With r2SCAN+rVV10, we obtain for the reaction Ga* + TMEDA(g) → Ga(TMEDA)* (TMEDA = tetramethylethylenediamine) at a top Ga atom (originally bonded to 5 F) on GaF3(01-12) at its fivefold site (2.01 nm² cell) (remark: not checked against measurements) a reaction energy of ligand uptake of -3.34 eV.

Calculations on the reaction Zr(hfac)* + F* + Hhfac(g) → Zr(hfac)2* + HF(g) at a top Zr atom (originally bonded to already come out onto the surface, 6.4 Å from its site, and has 6 F) on fluorinated monoclinic ZrO2(-111) surface at a F coverage of 18.0 nm⁻² (in a rebuilt form of the surface, 1.33 nm² cell) with rev-vdW-DF2//r2SCAN+rVV10 (remark: not checked against measurements; crowded by its periodic images; the surface has many rebuilt forms, and lower ones may exist; the surface is metastable, as it has a lower form) yield a reaction energy of ligand uptake of -0.43 eV.

Calculations on the reaction Al* + F* + C2H6(g) → Al(C2H5)* + HF(g) at a top Al atom (originally bonded to 3 O and 3 F) on fluorinated (0001)-oriented alpha-phase Al2O3, fluorine areal density 15.3×10¹⁴ cm⁻² (1.37 nm² cell) with rev-vdW-DF2//r2SCAN+rVV10 (remark: not checked against measurements) yield a reaction energy of ligand uptake of 3.11 eV.

With ωB97M-V//r2SCAN+rVV10, we obtain for the reaction Hf* + F* + Hhfac(g) → Hf(hfac)* + HF(g) at a top Hf atom (originally bonded to 5 F and 1 O) on am-HfO2 with 6.7 F per nm² of surface (1.19 nm² cell) (remark: not checked against measurements; a state may be metastable; one patch of a glass that a learned potential made; the surface is metastable, as it has a lower form) a reaction energy of ligand uptake of -0.67 eV.

With r2SCAN+rVV10, we obtain for the reaction AlH2* + F* + SiH4(g) → AlH3* + SiH3F(g) at a top Al atom (originally bonded to 5 F) on AlF3 in amorphous form (1.39 nm² cell) (remark: not checked against measurements; a state may be metastable; one site of one small amorphous model) a reaction energy of ligand uptake of 1.20 eV.

Calculations on the reaction Cr* + CH3SH(g) → Cr(SCH3)* + H* (on O) at a top Cr atom (originally bonded to 5 O) on clean Cr2O3(01-12) (1.32 nm² cell) with rev-vdW-DF2//r2SCAN+rVV10 (remark: not checked against measurements) yield a reaction energy of ligand uptake of -1.30 eV.

Calculations on the reaction Zr* + F* + H2(g) → ZrH* + HF(g) at a top Zr atom (originally bonded to 6 F) on β-ZrF4 (100) surface (1.54 nm² cell) with ωB97M-V//r2SCAN+rVV10 (remark: not checked against measurements) yield a reaction energy of ligand uptake of 2.30 eV.

With RPBE//r2SCAN+rVV10, we obtain for the reaction Ga(tfac)* + Htfac(g) → Ga(tfac)2* + H* (on O) (tfac = trifluoroacetylacetonate) at a top Ga atom (originally bonded to 3 O) on clean β-Ga2O3(010) (1.37 nm² cell) (remark: not checked against measurements; crowded by its periodic images; the surface is metastable, as it has a lower form) a reaction energy of ligand uptake of -1.53 eV.

Calculations on the reaction Ca* + NH3(g) → Ca(NH3)* at a top Ca atom (originally bonded to 7 F) on CaF2 (111) (1.52 nm² cell) with HSE06-D3(BJ)//r2SCAN+rVV10 (remark: not checked against measurements) yield a reaction energy of ligand uptake of -0.63 eV.

With RPBE//r2SCAN+rVV10, we obtain for the reaction Zn* + Htfac(g) → Zn(tfac)* + H* (on O) (tfac = trifluoroacetylacetonate) at a top Zn atom (originally bonded to 3 O) on bare wz-ZnO(10-10) (1.34 nm² cell) (remark: not checked against measurements) a reaction energy of ligand uptake of -0.97 eV.

Calculations on the reaction Zr(C2H5)* + F* + Zn(C2H5)2(g) → Zr(C2H5)2* + ZnF(C2H5)(g) at the added Zr atom (originally bonded to 6 F) on β-ZrF4(100) carrying one extra ZrF4 formula unit (1.54 nm² cell) with rev-vdW-DF2//r2SCAN+rVV10 (remark: not checked against measurements) yield a reaction energy of ligand uptake of 1.02 eV.

Calculations on the reaction La* + CO(g) → La(CO)* at a top La atom (originally bonded to 8 Cl) on LaCl3 (10-10) (1.96 nm² cell) with RPBE//r2SCAN+rVV10 (remark: not checked against measurements) yield a reaction energy of ligand uptake of -0.14 eV.

With HSE06-D3(BJ)//r2SCAN+rVV10, we obtain for the reaction Ni(acac)* + Cl* + Hacac(g) → Ni(acac)2* + HCl(g) at the added Ni atom (originally bonded to 4 Cl) on (10-14) surface of NiCl2 with one extra NiCl2 unit (1.44 nm² cell) (remark: not checked against measurements) a reaction energy of ligand uptake of -0.09 eV.

Calculations on the reaction Mg* + Cl* + H2(g) → MgH* + HCl(g) at a top Mg atom (originally bonded to 5 Cl) on MgCl2 (10-14) (1.56 nm² cell) with HSE06-D3(BJ)//r2SCAN+rVV10 (remark: not checked against measurements) yield a reaction energy of ligand uptake of 2.22 eV.

With ωB97M-V//r2SCAN+rVV10, we obtain for the reaction InCl3* + en(g) → InCl3(en)* (en = ethylenediamine) at a top In atom (originally bonded to 5 O) on bare bixbyite In2O3(111) (1.78 nm² cell) (remark: not checked against measurements; a state may be metastable; the last uptake includes an O atom's return to its site) a reaction energy of ligand uptake of -2.21 eV.

Calculations on the reaction In* + F* + C2H6(g) → In(C2H5)* + HF(g) at a top In atom (originally bonded to 6 F) on InF3 (01-12) (1.17 nm² cell) with RPBE//r2SCAN+rVV10 (remark: not checked against measurements; a state may be metastable) yield a reaction energy of ligand uptake of 1.64 eV.

With HSE06-D3(BJ)//r2SCAN+rVV10, we obtain for the reaction Al(CH3)* + F* + CH4(g) → Al(CH3)2* + HF(g) at a top Al atom (originally bonded to 4 F and 2 O) on AlOF in amorphous form (in a rebuilt form of the surface, 1.39 nm² cell) (remark: not checked against measurements; a state may be metastable; one site of one small amorphous model) a reaction energy of ligand uptake of 2.76 eV.

Calculations on the reaction Sc(CH3)2* + F* + CH4(g) → Sc(CH3)3* + HF(g) at a top Sc atom (originally bonded to 5 F) on fivefold-coordinated site on ScF3(100) (1.62 nm² cell) with ωB97M-V//r2SCAN+rVV10 (remark: not checked against measurements) yield a reaction energy of ligand uptake of 2.67 eV.

Calculations on the reaction Hf* + NH3(g) → Hf(NH3)* at the added Hf atom (originally bonded to 6 F) on HfF4(100) with one added HfF4 unit (1.52 nm² cell) with HSE06-D3(BJ)//r2SCAN+rVV10 (remark: not checked against measurements) yield a reaction energy of ligand uptake of -1.61 eV.

Calculations on the reaction IrCl2(CO)2* + CO(g) → IrCl2(CO)3* at the added Ir atom (originally bonded to 3 Ir) on Ir(111) with an adatom (1.59 nm² cell) with RPBE//r2SCAN+rVV10 (remark: not checked against measurements; a state may be metastable) yield a reaction energy of ligand uptake of -0.66 eV.

With r2SCAN+rVV10, we obtain for the reaction Y* + F* + Al(CH3)3(g) → Y(CH3)* + AlF(CH3)2(g) at a top Y atom (originally bonded to 8 F) on YF3(010) (1.66 nm² cell) (remark: not checked against measurements) a reaction energy of ligand uptake of 0.80 eV.

Calculations on the reaction Zr* + CF3COOH(g) → Zr(CF3COO)* + H* (on O) at a top Zr atom (originally bonded to 6 O) on clean m-ZrO2(-111) (1.33 nm² cell) with r2SCAN+rVV10 (remark: not checked against measurements) yield a reaction energy of ligand uptake of -2.89 eV.

With r2SCAN+rVV10, we obtain for the reaction Cu* + CO(g) → Cu(CO)* at a top Cu atom (originally bonded to 3 I) on CuI (110) (1.52 nm² cell) (remark: not checked against measurements) a reaction energy of ligand uptake of -0.98 eV.

With rev-vdW-DF2//r2SCAN+rVV10, we obtain for the reaction Ba* + F* + Al(CH3)3(g) → Ba(CH3)* + AlF(CH3)2(g) at a top Ba atom (originally bonded to 7 F) on BaF2 (111) (1.48 nm² cell) (remark: not checked against measurements) a reaction energy of ligand uptake of 1.02 eV.

With RPBE//r2SCAN+rVV10, we obtain for the reaction CoCl2* + PMe3(g) → CoCl2(PMe3)* at the added Co atom (originally bonded to 3 Co) on Co(0001) with one atom added on the surface (1.31 nm² cell) (remark: not checked against measurements; a state may be metastable) a reaction energy of ligand uptake of -0.91 eV.

With r2SCAN+rVV10, we obtain for the reaction Ti* + CH3OH(g) → Ti(OCH3)* + H* (on O) at a top Ti atom (originally bonded to 5 O) on clean (110) facet of rutile-structured TiO2 (1.15 nm² cell) (remark: not checked against measurements; sensitive to the slab's thickness) a reaction energy of ligand uptake of -1.53 eV.

With ωB97M-V//r2SCAN+rVV10, we obtain for the reaction Y(CH3)* + F* + CH4(g) → Y(CH3)2* + HF(g) at a top Y atom (originally bonded to 3 O and 3 F) on fluorinated bixbyite Y2O3(111), with 3.1 F per nm² (1.94 nm² cell) (remark: not checked against measurements; a state may be metastable) a reaction energy of ligand uptake of 3.01 eV.

Calculations on the reaction Sn(acac)* + F* + Sn(acac)2(g) → Sn(acac)2* + SnF(acac)(g) at a top Sn atom (originally bonded to 5 O and 1 F) on surface-fluorinated rutile-type SnO2(110) with an areal F density of 9.3 nm⁻² (1.29 nm² cell) with RPBE//r2SCAN+rVV10 (remark: not checked against measurements; a state may be metastable; sensitive to the slab's thickness) yield a reaction energy of ligand uptake of 1.70 eV.